First-principles data

| crystal | symmetry | system | theory | remark | energy of formation [eV] |
|---|---|---|---|---|---|
| La<sub>2</sub>Ir<sub>4</sub>GaAs<sub>3</sub> | P-4m2, tetragonal | neutral La monovacancy, 30-atom host supercell, chemical potentials taken from the elemental phases | PET-OMAD-S (machine-learned potential) | - | 4.21 |
| Nb<sub>3</sub>Mo<sub>2</sub> | I4/mmm, tetragonal | neutral Mo monovacancy, supercell size: 25 atoms, chemical potential limit: Mo-rich | HSE | doubtful: it includes the strain energy of another functional's geometry | 3.17 |
| SrSnO<sub>3</sub> | C222<sub>1</sub>, orthorhombic | neutral O monovacancy (site 2 of 4), 40-atom host supercell, chemical potentials taken from the elemental phases | r²SCAN+D3(BJ) | - | 4.43 |
| CrRu<sub>5</sub>Si<sub>4</sub> | P4/mmm, tetragonal | neutral Cr monovacancy, 40-atom host supercell, chemical potentials taken from the elemental phases | PET-OMat-S (machine-learned potential) | not the ground state | 1.04 |